{"compound": "NbP", "space_group": "P-6m2", "method": "PBEsol", "mean Fermi velocity [10⁵ m/s]": 3.116}
{"compound": "EuCa", "space_group": "P4/mmm", "method": "PBE", "remark": "not the ground state", "mean Fermi velocity [10⁵ m/s]": 2.335, "largest spin moment on one atom [μB]": 6.895}
{"compound": "cubic CoMn", "space_group": "Pm3̄m", "method": "WC", "remark": "doubtful", "mean Fermi velocity [10⁵ m/s]": 2.964}
{"compound": "hcp Co", "space_group": "P6₃/mmc", "method": "PBEsol", "remark": "doubtful", "mean Fermi velocity [10⁵ m/s]": 3.609}